DFT results

Formula & Space group & Method & Elastic shear modulus [GPa] & Elastic modulus [GPa] & Poisson's ratio σ & Crystal density [g/cm3] & Incompressibility K [GPa] & Universal anisotropy index A^U \\
\hline
As$_2$AuSn & #12 & r2SCAN & 33.1 & 85.1 & 0.29 & 8.57 & 62.4 & 2.5 \\
AuCsO$_8$Se$_2$ & #12 & r2SCAN & 13.8 & 34.6 & 0.25 & 4.98 & 18.3 & 3.1 \\
C32H32ClN4O4Ru2 & I-4 & r2SCAN+rVV10 & 6.2 & 16.6 & 0.33 & 1.79 & 16.5 & 7.9 \\
Sr3Ga2Si2 & Immm & r2SCAN & 36.2 & 86.5 & 0.20 & 4.04 & 47.0 & 0.15 \\
FeIr$_4$Ti$_5$ & #123 & r2SCAN & 87.6 & 231 & 0.32 & 12.1 & 211 & 0.16 \\
BaSr7MnTi7O24 & R3m & r2SCAN+U & 113 & 278 & 0.23 & 5.30 & 173 & 0.08 \\
Al$_3$Nb$_2$Zn$_3$ & #47 & r2SCAN & 91.9 & 225 & 0.22 & 6.33 & 136 & 0.04 \\
Ni$_2$PdSc & #123 & r2SCAN & 75.8 & 196 & 0.30 & 8.24 & 161 & 0.42 \\
La$_3$P$_2$Rh$_7$ & #65 & r2SCAN & 51.5 & 138 & 0.34 & 9.20 & 146 & 0.20 \\
GaLaTe$_2$ & #11 & r2SCAN+rVV10 & 32.9 & 81.2 & 0.23 & 6.56 & 50.2 & 0.53 \\
Ag6Zn5Ga & Cmmm & r2SCAN & 24.2 & 67.4 & 0.39 & 9.23 & 105 & 14 \\
B$_4$Ga$_3$O$_{12}$Sr & #155 & r2SCAN & 60.4 & 162 & 0.34 & 4.43 & 159 & 0.63 \\
Ca$_2$RhSi$_2$ & #12 & r2SCAN & 45.8 & 112 & 0.23 & 3.87 & 64.5 & 0.87 \\
GeMn$_2$ & #194 & r2SCAN & 44.4 & 114 & 0.28 & 7.00 & 86.6 & 0.79 \\
RbCu4Se3 & P4/mmm & r2SCAN & 17.1 & 45.5 & 0.33 & 5.94 & 44.6 & 0.91 \\
MoV$_2$ & #12 & r2SCAN & 54.5 & 151 & 0.38 & 7.84 & 218 & 1.2 \\